{"formula": "diamond cubic Si", "sg": "Fd-3m", "case": "interstitial Tc, charge -1, spin 1, about Td symmetry, nucleus: Si with 4 Si at 2.35 to 2.36 Å, 5.93 Å from the atom with the most spin, mean of 12 alike", "xc": "HSE06", "remark": "sensitive to the k-mesh; the isotropic part lacks core polarization", "principal ²⁹Si hyperfine value (smallest in size) [MHz]": -5.14, "principal ²⁹Si hyperfine value (middle in size) [MHz]": -5.32, "principal ²⁹Si hyperfine value (largest in size) [MHz]": -6.24}